Calculated properties

AlClF adsorbed on Al/Co-terminated CoAl(110) was studied in rev-vdW-DF2, where its minimum adsorbate–surface Al–Co distance equals 2.24 angstrom, its minimum Al-Al bond length between adsorbate and surface equals 3.01 angstrom, its minimum adsorbate–surface Cl–Co distance equals 2.42 angstrom, its length of the Al–Cl bond in the adsorbed state equals 2.25 angstrom and its length of the Al–F bond in the adsorbed state equals 1.66 angstrom.